Formula	Method	Remark	Result
RuO2(110)/NiAl(110) interface	r2SCAN+rVV10	-	work of separation 2.62 J/m²; shortest distance across 1.72 Å; contact potential 0.60 eV
PtAl(110)/ZnTe(110) interface	r2SCAN+rVV10	this method failed a lab check: work of separation	work of separation 1.23 J/m²